{"compound": "amorphous InGaZnO4", "system": "O atom (bonded to 1 In and 2 Ga at 1.83 to 2.12 Å), quenched structure 3, no defects", "method": "LAK on r2SCAN geometries", "remark": "such values missed their lab check; a learned potential made the glass", "C_Q (e²qQ/h) of ¹⁷O [MHz]": 5.42}